Computed values

formula & symmetry & case & functional & remark & result \\
\hline
Cs3KRb2O6 & Imm2 & -1.2% biaxial strain in the (001) plane & PBEsol & - & orientationally averaged effective hole mass (harmonic average) 1.806 m_e; E$_{strained}$ − E$_{unstrained}$ 1.386 meV atom⁻¹; avg. in-plane stress (+ = tension) -0.650 GPa \\
Al6Si5 & R-3c & - & MVS & - & orientationally averaged effective hole mass (harmonic average) 0.373 m_e \\
Hg$_4$Zn$_4$S$_7$Se & P3m1, #156 & - & r²SCAN+rVV10 & - & orientationally averaged effective hole mass (harmonic average) 0.270 m_e \\
Na$_3$CaYSe$_4$ & P-43m, #215 & - & PBEsol & - & orientationally averaged effective hole mass (harmonic average) 1.136 m_e; shear modulus (VRH average) 9.34 GPa; E$_{Hill}$ 25.77 GPa; C$_{11}$ 48.78 GPa; C$_{12}$ 29.27 GPa \\
ZrTiO4 & I41md & at 3 GPa & LDA+U & - & orientationally averaged effective hole mass (harmonic average) 2.004 m_e \\
Cs$_2$MgClI$_3$ & Immm, #71 & - & BEEF-vdW & doubtful & orientationally averaged effective hole mass (harmonic average) 4.519 m_e \\
Pb$_5$ZnSe$_6$ & C2/m, #12 & uniaxial [001] strain of +3% & r²SCAN & - & orientationally averaged effective hole mass (harmonic average) 0.340 m_e; E$_{strained}$ − E$_{unstrained}$ 3.597 meV atom⁻¹; longitudinal stress in uniaxial tension (+) or compression (−) 1.328 GPa \\
KClF$_6$ & R-3m, #166 & - & PBEsol & - & orientationally averaged effective hole mass (harmonic average) 4.582 m_e; C$_{11}$ 27.85 GPa; C$_{12}$ 12.92 GPa; C$_{13}$ 5.29 GPa; C$_{33}$ 35.57 GPa \\
HfSiO4 & Cmmm & +2.4% biaxial strain in the (010) plane, other dimensions held & mBJ & - & orientationally averaged effective hole mass (harmonic average) 1.931 m_e \\
C$_{14}$H$_{12}$N$_2$O$_4$ & P-1, #2 & (001) biaxial strain, ε = +0.8% & r²SCAN+rVV10 & - & orientationally averaged effective hole mass (harmonic average) 3.589 m_e; E$_{strained}$ − E$_{unstrained}$ 0.038 meV atom⁻¹; avg. in-plane stress (+ = tension) 0.098 GPa \\
marcasite FeS$_2$ & Pnnm, #58 & uniaxial [010] strain of +1.2% & optB88-vdW & - & orientationally averaged effective hole mass (harmonic average) 0.823 m_e \\
C$_{22}$H$_8$S$_6$ & P-1, #2 & under 1 GPa & r²SCAN+D3(BJ) & - & orientationally averaged effective hole mass (harmonic average) 2.512 m_e \\